Computed values

Zr3Mo3GaSn (space group R3) by r²SCAN+rVV10 (remark: doubtful: it includes the strain energy of another functional's geometry) => enthalpy of formation -0.16 eV/atom
Heusler MoCo$_{2}$Ge by DFT-PBEsol => enthalpy of formation 0.04 eV/atom